| Formula | Space group | System | Theory | Remark | Result | lab value |
|---|---|---|---|---|---|---|
| Ba2 Mg7 Y6 | I4/mmm | - | r2SCAN meta-GGA | - | magnetic moment 0.1 μB per atom | - |
| NaAlSi3O8 | P-1 | - | r2SCAN meta-GGA | - | electronic permittivity 2.35; lowest optical vibration 63 cm⁻¹; highest vibration at Γ, with the longitudinal shift 1227 cm⁻¹; polar coupling factor 1/ε∞ − 1/ε0 0.249 | - |
| Ag2 Al1 Ti2 | I4/mmm | - | r2SCAN meta-GGA | - | density 6.72 g/cm³; energy above competing phases 41 meV/atom; cohesive energy 3.91 eV/atom; states at Fermi level 0.63 per eV per atom | - |
| Ag2 Ba1 Rb4 Sr1 | P3m1 | - | r2SCAN+rVV10 | - | volume 62 Å³ per atom | - |
| Zr2Os | P-3m1 | - | r2SCAN meta-GGA | - | magnetic moment 0.3 μB per atom | - |
| H1 Sn1 Th1 | Cmcm | - | r2SCAN meta-GGA | - | density 9.74 g/cm³; cohesive energy 4.40 eV/atom; states at Fermi level 0.56 per eV per atom | - |
| WO3 (tungsten(VI) oxide) | Cmcm | - | r2SCAN+D4 | - | density 7.71 g/cm³; energy above competing phases 78 meV/atom | WO3 (monoclinic, P21/c): density = 7.2 g/cm³ |
| Ba1 In1 O1 Sb1 | Pmn2_1 | - | r2SCAN meta-GGA | or more | hole mass in the heaviest direction 50 mₑ | - |
| H1 P3 Sr2 Y2 | R-3m | temperature: 300 | PET-OMat, anharmonic (SCPH), on a structure that the potential relaxed and DFT didn't | - | lowest static frequency in the superlattice at 300 K by SCPH in a learned potential 19 cm⁻¹; static frequency of the softest mode that doubles the cell at 300 K by SCPH in a learned potential 19 cm⁻¹; anharmonicity σ at 300 K by SCPH in a learned potential 0.22; vibrational free energy at 300 K by SCPH in a learned potential -7.6 meV per atom; temperature from which it is stable by SCPH in a learned potential 0.0 K | - |
| Ni2H3 | P-3m1 | - | PBEsol, quasi-harmonic to first order | - | mean linear thermal expansion at 300 K by PBEsol 22.0 10⁻⁶/K; mean Grüneisen parameter at 300 K by PBEsol 2.87; thermal pressure coefficient at 300 K by PBEsol 11.49 MPa/K | - |
| Ba1 Li1 P1 | P2_13 | - | r2SCAN+rVV10 | - | electron effective mass 0.88 electron masses | - |
| Cs1 Cu3 S2 | P-3m1 | - | HSE06 hybrid DFT | - | calculated band gap 2.9 eV | - |
| Al3 As1 Se3 | Amm2 | - | r2SCAN+rVV10 | - | formation energy -0.9 eV per atom | - |
| C1 Hf4 N3 | Cmmm | - | r2SCAN meta-GGA | - | ratio of the second-greatest to the greatest of the three principal plasma energies 0.94 | - |
| Nb2HTe4 | R3m | - | DFT (PBE) | - | magnetic moment 0.0 μB per atom | - |
| Cs4 Ga5 Pd1 | I4mm | - | r2SCAN meta-GGA | - | width of the hyperbolic range of photon energy 0.26 eV; chroma C* 5; lightness L* 75; redness a* 3; yellowness b* 4; least plasma energy over polarisations 0.68 eV | - |
| Br3 Ca1 In1 | Cmcm | - | an optimally tuned hybrid with spin-orbit coupling | - | calculated band gap 4.8 eV | - |
| CaThSe2 | I41/amd | - | r2SCAN meta-GGA | - | formation energy -1.9 eV per atom | - |
| As1 Fe6 Ga1 | P-6m2 | - | DFT (PBEsol) | - | phonon-limited resistivity at 300 K along the best direction 17.02 μΩ cm; mean spin polarisation of a current that phonons alone scatter 57 %; size of the mean spin polarisation of a current that phonons alone scatter 57 %; largest spin polarisation along any direction of a current that phonons alone scatter 68 % | - |
| Mg1 Pd2 Ti1 | Fm-3m | - | r2SCAN meta-GGA | - | volume 16 Å³ per atom | - |
| CsScSn2O6 | P-31m | - | r2SCAN+rVV10 | - | calculated band gap 3.7 eV | - |
| vacancy-ordered double perovskite rubidium hexachlorozirconate | Fm-3m | - | r2SCAN+rVV10 | - | highest vibration at Γ, without the longitudinal shift 334 cm⁻¹; strongest Raman line between 120 and 400 cm⁻¹ 165 cm⁻¹; scattering efficiency of the strongest Raman line between 120 and 400 cm⁻¹ 299.7 10⁻⁹ per cm and steradian; scattering efficiency of all the Raman lines between 120 and 400 cm⁻¹, longitudinal ones aside 486.0 10⁻⁹ per cm and steradian; share of the strongest Raman line between 120 and 400 cm⁻¹ in the area of all above 50 cm⁻¹, longitudinal ones aside 59 % | - |
| As2 La1 Ru2 | I4/mmm | - | r2SCAN meta-GGA | - | density 8.52 g/cm³; energy above competing phases 1 meV/atom; states at Fermi level 0.47 per eV per atom | - |
| ordered Hf0.5Zr0.5S | P-6m2 | - | r2SCAN meta-GGA | - | volume 18 Å³ per atom | - |
| I1 In1 Te1 | P2_1/c | - | HSE06 hybrid DFT | - | calculated band gap 2.4 eV | - |
| BaSnF4 (barium tetrafluorostannate) | P4/nmm | - | rev-vdW-DF2 | - | density 5.27 g/cm³; energy above competing phases -23 meV/atom | density = 5.15 g/cm³ (tetragonal, X-ray density) |
| Cl1 Sc1 Te1 | Pmmn | - | r2SCAN, averaged at 300 K | - | mean hole mass 0.36 mₑ | - |
| Br6 Cd1 Cs2 Sr1 | R-3m | - | r2SCAN+rVV10 | - | formation energy -1.9 eV per atom | - |
| N2 Sc1 Zr1 | R-3m | - | r2SCAN meta-GGA | - | resistivity at 300 K of a square wire 8 nm wide in r2SCAN 26.3 μΩ cm | - |
| TbNi2Sn2 | P4/nmm | - | r2SCAN meta-GGA | - | density 8.94 g/cm³; states at Fermi level 0.542 per eV per atom | - |
| Ge1 Hg2 S4 | I-42m | - | r2SCAN meta-GGA | - | density 5.61 g/cm³; cohesive energy 2.67 eV/atom | - |
| Al2 Cu4 Pd1 | R-3m | - | DFT (PBEsol) | - | magnetic moment 0.0 μB per atom | - |